{"formula": "ordered CdTe0.8Se0.2", "sg": "P3m1", "case": "Al interstitial (Al_i)", "xc": "r2SCAN+rVV10", "remark": "with one Cd atom pushed out of its site", "change in cell volume induced by one extra aluminum atom [Å³]": 22.1}
{"formula": "Ti2SiC MAX phase", "case": "Al interstitial (Al_i)", "xc": "r2SCAN meta-GGA", "change in cell volume induced by one extra aluminum atom [Å³]": 13.3, "M_tot(host cell + one Al atom) − M_tot(host cell) [Bohr magnetons]": 0.00}
{"formula": "BiIn2Te3", "sg": "Immm", "case": "interstitial Al", "xc": "r2SCAN+rVV10", "change in cell volume induced by one extra aluminum atom [Å³]": 54.4, "M_tot(host cell + one Al atom) − M_tot(host cell) [Bohr magnetons]": 0.00}